DFT results

InZn2Zr [P4/mmm] was studied in hybrid DFT (HSE06), where its lowest zone-centre optic mode frequency (negative when imaginary) equals 109.5 cm⁻¹.

Within hybrid DFT (HSE06), pyrite N2Pt (+0.75% uniaxial strain along [001]) is found to have a calculated lowest direct bandgap of 2.612 eV.

La7Tl [Fm-3m] was studied in WC, where its near-Fermi-level density of states (DOS, window half-width ≈ 0.2 eV) equals 1.405 states/eV per atom.

Within hybrid DFT (HSE06), AlN6ScY4 [C2/m] is found to have a mean interatomic distance between scandium and its 6 nearest neighbouring atoms of 2.306 Å and a mean interatomic distance between aluminum and its 6 nearest neighbouring atoms of 2.284 Å.

Mo4W5 [P-3m1] (+4.5% shear strain between [1-100] and [0001]) was studied in optB88-vdW, where its near-Fermi-level density of states (DOS, window half-width ≈ 0.2 eV) equals 0.556 states/eV per atom and its σ_shear equals 6.599 GPa.

Au4Ba2GaIn2Zn [C222] (-1% biaxial strain in the (001) plane) was studied in HSE12s, where its mean atomic volume equals 25.0 Å³ per atom.

AlAs2Bi3In4 [Imm2] was studied in DFT (PBEsol), where its lowest zone-centre optic mode frequency (negative when imaginary) equals 16.08 cm⁻¹.

AgCd2Fe [P4/mmm] was studied in PBEsol+SOC, where its magnetic moment equals 0.60 μB/atom.

Within PET-MAD-S 1.6 (machine-learned potential), CsF6FrPb2 [Fm-3m] (-1.6% biaxial strain in the (111) plane) is found to have a lowest zone-centre optic mode frequency (negative when imaginary) of -55.69 cm⁻¹.

Within DFT (r2SCAN), Hf2N4NbZr [Pmmm] is found to have a formation energy from the elements of -1.79 eV/atom.

Ti5Ta [P-1] was studied in DFT (r2SCAN), where its mean atomic volume equals 17.4 Å³ per atom.

Within PET-OMat-S (machine-learned potential), MgRh5 [R32] is found to have a formation energy from the elements of -0.13 eV/atom.

Within DFT (r2SCAN), Ge4Ni2TiZr [P4mm] (at 15 GPa) is found to have a near-Fermi-level density of states (DOS, window half-width ≈ 0.2 eV) of 0.620 states/eV per atom.

Sr2ZnGa3Al4 [P-4m2] was studied in DFT (PBEsol), where its calculated E_g equals 0.00 eV.

BaPdCuGa [R3m] (+3% biaxial strain in the (0001) plane) was studied in hybrid DFT (HSE06), where its calculated E_g equals 0.00 eV.

Within DFT (r2SCAN), AlAsO4 [Cmmm] (remark: without LO-TO splitting) is found to have a top zone-centre optical mode of 856 cm⁻¹.

ordered InSe0.25S0.75 [Cm] (-1% biaxial strain in the (100) plane) was studied in r²SCAN+D3(BJ), where its mean atomic volume equals 27.0 Å³ per atom.

Ag5Sn [R32] was studied in PET-OMAD-S (machine-learned potential) (remark: without LO-TO splitting), where its top zone-centre optical mode equals 160 cm⁻¹.

Within DFT (r2SCAN), Si11Sn [P3m1] is found to have a calculated density of 2.790 g/cm^3, an average nearest-neighbor distance ⟨d_NN⟩ of 2.380 Å, an a-axis length of 3.893 Å, a unit cell dimension c of 19.39 Å and an average of the 4 shortest interatomic distances from the Sn site of 2.518 Å.

GaO4Ta [F-43m] was studied in HSE06+BSE, where its E_b (lowest direct exciton) equals 1.898 eV, its spectral position of the lowest-energy bright exciton equals 4.745 eV and its BSE refractive index at 589 nm equals 1.579.

GaNi2Zn [P4/mmm] was studied in DFT (PBEsol), where its elastic stiffness constant C13 equals 163.0 GPa, its elastic stiffness constant C33 equals 199.1 GPa, its elastic stiffness constant C44 equals 107.7 GPa, its isotropic Poisson ratio (VRH) equals 0.342, its polycrystalline longitudinal elastic wave velocity v_l equals 5.359 km/s and its polycrystalline shear wave velocity equals 2.629 km/s.

Within HSE06+D3, PdS2Cl6 [P-1] (at 1 GPa) is found to have a mean atomic volume of 24.8 Å³ per atom.

α-HgS was studied in rev-vdW-DF2, where its formation energy from the elements equals -0.20 eV/atom. Measurements on it find a formation enthalpy of -13.9 kcal/mol, or -0.301 eV/atom (cinnabar, 298 K).

Mg6Nb2Pb3Ti [C2/m] was studied in DFT (r2SCAN), where its mean interatomic distance between titanium and its 12 nearest neighbouring atoms equals 3.063 Å and its mean interatomic distance between niobium and its 12 nearest neighbouring atoms equals 3.071 Å.

Within DFT (PBEsol), CoCN2 [P63/mmc] (-3% biaxial strain in the (0001) plane, other dimensions held) (remark: without LO-TO splitting) is found to have a top zone-centre optical mode of 1977 cm⁻¹.

Within PET-OMat-S (machine-learned potential), GaN2Y [P3m1] is found to have an elastic stiffness constant C44 of 29.96 GPa, an isotropic Poisson ratio (VRH) of 0.371, a polycrystalline longitudinal elastic wave velocity v_l of 5.680 km/s, a polycrystalline shear wave velocity of 2.573 km/s and a Debye temperature Θ_D from the average sound velocity of 349.0 K.

Within HSEsol, PScTi [P4/nmm] is found to have a mean atomic volume of 16.1 Å³ per atom.

Hg2InRbSe4 [I222] was studied in DFT (PBEsol), where its Debye temperature Θ_D from the average sound velocity equals 130.1 K.

Within hybrid DFT (HSE06), Nb8TaW [P-1] is found to have a calculated E_g of 0.00 eV.

Within DFT (r2SCAN), HfPtRuSb2Ti [Cc] is found to have a formation energy from the elements of -0.89 eV/atom.

Within DFT-LDA, CdMgSTe [Pm] (+3.6% shear strain between [001] and [010]) is found to have a calculated E_g of 0.81 eV.

Within DFT (r2SCAN), Hf2PtV3 [R-3m] is found to have a lowest zone-centre optic mode frequency (negative when imaginary) of 113.8 cm⁻¹.